Computed values

r2SCAN meta-GGA run on Rh5Si3 (rhodium silicide) (Pbam, #55), (0 4 1) face finished: workfunction = 4.9 eV
rev-vdW-DF2 run on AcI2 (I4/mmm) finished: volume per atom = 38 Å³/atom
HSE06 hybrid DFT run on OSiThZn (P4/nmm, #129) finished: theoretical density = 8.32 g/cm³
Meep, on r2SCAN+rVV10 run on La2Te5 (lanthanum telluride) (Cmcm, #63) finished: wire grid polarizer contrast ratio at 365 nm = 22.0 dB, wire-grid polarizer transmittance at 365 nm = 68 %
r2SCAN meta-GGA run on intermetallic W2OsIr (Pmm2, #25) finished: calculated band-gap energy = 0.0 eV
PBEsol+DMFT at 600 K with no U on the anions run on MnPdO4 (manganese palladium oxide) (P2/c, #13), double counting: following, bands: pbesol, kelvin: 600, wavelength: 633 finished: paramagnetic band gap in the DMFT optical calculation = 0.6 eV, R(633 nm) from DMFT = 38 %, DMFT-calculated linear absorption coefficient for 633 nm light = 30.3 per μm, photon energy at α = 5 × 10⁴ cm⁻¹ for an insulator in DMFT = 0.8 eV, solar absorptance αs of the 200 nm insulating film (DMFT) = 92 %
r2SCAN meta-GGA run on Ba8Zr7TiO24 (barium zirconium titanium oxide) (Pm-3m, #221) finished: G-modulus = 102 GPa, modulus of elasticity = 254 GPa
r2SCAN+rVV10 run on As2Te2Se (P21), temperature: 300 finished: r2SCAN-BTE phonon thermal conductivity at room temperature, maximised over all directions = 0.87 W/mK, κL (avg., isotopically pure, 300 K, r2SCAN-BTE) = 0.64 W/mK, four-phonon contribution to the total scattering rate of heat-carrying phonons at room temperature (BTE, r2SCAN) = 9.2 %, Λ50 at room temperature (phonon BTE, r2SCAN) = 29.0 nm, r2SCAN-BTE κl ∥ a at room temperature = 0.45 W/mK, κL along b at room temperature (r2SCAN, phonon BTE) = 0.62 W/mK
r2SCAN meta-GGA run on Tm2BiO2 (thulium bismuth oxide) (I4/mmm, #139), (1 0 1) face finished: surface energy per unit area = 0.9 J/m2
r2SCAN meta-GGA run on intermetallic ScVCrGa (F-43m, #216) finished: maximum local magnetic moment = 3.55 μ_B, net magnetization = 0.13 T, absolute DOS spin polarization at EF = 79 %, energy change from FM to the most stable non-FM ordering = -327 meV per magnetic atom
r2SCAN meta-GGA run on Zr4Pd2N (zirconium palladium nitride) (Fd-3m, #227), (2 1 0) face finished: surface energy per unit area = 2.1 J/m2
r2SCAN+rVV10 run on RbCuHfS3 (rubidium copper hafnium sulfide) (Cmcm, #63) finished: enthalpy of formation = -1.5 eV/atom
r2SCAN meta-GGA run on intermetallic Ni2Pt (Immm, #71) finished: volume per atom = 12 Å³/atom
r2SCAN meta-GGA run on Br4Cl6Cs4Mg3 (I4/mmm, #139) finished: compression modulus = 25 GPa
HSE06 hybrid DFT run on La2Mo3O12 (lanthanum(III) molybdate) (C2/c, #15) finished: magnetic moment per atom = 0.0 μB per atom
r2SCAN meta-GGA run on Pt3Al5Ge (platinum aluminum germanide) (P3m1, #156), (10-11) face finished: surface energy per unit area = 1.2 J/m2
r2SCAN meta-GGA run on Fe3O5 (Cmcm) finished: theoretical density = 4.67 g/cm³, energy above the convex hull of competing phases = 44 meV per atom, cohesion energy = 5.07 eV/atom
linear response in r2SCAN run on fluorite-type copper dialuminide (Fm-3m, #225), spin-orbit: if heavy finished: electron-phonon coupling constant = 0.27
r2SCAN+rVV10 run on Pt7S8 (Pmmm) finished: enthalpy of formation = -0.4 eV/atom
Boltzmann equation in the hybrid HSE06 run on B2O3 (diboron trioxide) (Pbcn, #60), temperature: 300 finished: HSE06 lattice thermal conductivity κ_lat at room temperature, averaged over x, y and z = 90.7 W/mK, κL along the lowest-κ direction at room temperature (HSE06, BTE) = 87.14 W/mK, ratio of maximum to minimum directional lattice thermal conductivity at room temperature from the Boltzmann transport equation with HSE06 = 1.09, phonon ⟨Γ/ω⟩ at room temperature (HSE06, BTE) = 0.36 %, ratio of coherences' conductivity κC to total lattice thermal conductivity at room temperature (Boltzmann equation, HSE06) = 0.57 %; vs measured: B2O3 (amorphous): thermal conductivity = 0.58 W/(m K) (300 K)
r2SCAN+rVV10 run on Cs2RbBaBi4O12 (P4/mmm) finished: theoretical density = 8.04 g/cm³, energy above the convex hull of competing phases = 25 meV per atom, cohesion energy = 3.94 eV/atom, electronic density of states at the Fermi level N(EF) = 0.05 per eV per atom
Meep, on r2SCAN run on Bi4Rh4O13 (F-43m) finished: wire grid polarizer contrast ratio at 248 nm = 47.4 dB, wire-grid polarizer transmittance at 248 nm = 41 %
r2SCAN+rVV10 run on Nb2NiTe6 (niobium nickel telluride) (C2/m, #12) finished: G-modulus = 19 GPa, modulus of elasticity = 50 GPa
r2SCAN+rVV10 run on Pr4As3 (I-43d), (211) surface, another cut finished: surface energy per unit area = 1.2 J/m2